Computed values

low-cristobalite SiO2(101) with 4.9 F per nm², ligand transfer F* + AlCl(CH3)2 → CH3* + AlFCl(CH3), which hands CH3 to a top Si atom (originally bonded to 3 O and 1 F), simulation cell with a 1.63 nm² cross-section parallel to the surface / r2SCAN+rVV10 (remark: this method missed its lab check on barriers; a higher saddle may lie on the way) / activation barrier relative to the adsorbed state: 0.84 eV / transition state energy with respect to the separated reactants: 0.25 eV / E_TS − E_intermediate for the reverse step: 1.57 eV / overall energy barrier, desorption included (largest energy rise from any state to any later state): 0.84 eV
gas-phase dissociative ionization e⁻ + TaMeCl2 → TaCl2 + CH3⁺ + 2 e⁻ / PBE0-D3(BJ)//ωB97X-D3(BJ) (remark: not checked against measurements; a ground state's spin is unsure) / 0 K thermochemical limit for the reaction: 13.00 eV
gallium mononitride (GaN), palladium atom occupying a gallium lattice site, lowest formation energy configuration for each q / DFT-r2SCAN (remark: not checked against measurements) / lowest principal elastic dipole moment at charge -1 and E_F = E_v (positive sign: defect expands the lattice): 5.7 eV / middle of the three eigenvalues of the elastic dipole P, charge state q = -1, Fermi level pinned at the VBM, P > 0 for expansion: 8.2 eV / maximum eigenvalue of the elastic dipole tensor P_ij for q = -1 and E_F = E_VBM (positive = expansive): 10.0 eV
free pair of neutral technetium and cadmium atoms, lowest state found, impact parameter b = 0, vs. E_cm / scalar-relativistic LDA (remark: not checked against measurements) / closest-approach distance at 1000 eV: 0.697 Å / closest-approach distance at 3000 eV: 0.4975 Å